Q: What does r2SCAN ΔSCF on r2SCAN+rVV10 geometries give for a C atom (in C7H6O; bonded to H and 2 C; one of 5 alike) of reacted benzaldehyde (turned into C8H9O (with CH3 from the slab, on Si)) on TMS-functionalized α-cristobalite SiO₂(101) with 2.4 O-TMS and 2.4 OH per nm² (0.61 nm⁻² coverage) (remark: not checked against measurements; one of several forms of this termination; other products may be lower)?
A: The core-level C 1s binding-energy shift (relative to C bonded to H and 2 C in gaseous benzaldehyde, 1.39 and 1.39 Å from its heavy neighbours) is -1.65 eV, the initial-state part of the C 1s shift (relative to C bonded to H and 2 C in gaseous benzaldehyde, 1.39 and 1.39 Å from its heavy neighbours) is -0.87 eV and the final-state (screening) part of the C 1s shift (relative to C bonded to H and 2 C in gaseous benzaldehyde, 1.39 and 1.39 Å from its heavy neighbours) is -0.78 eV.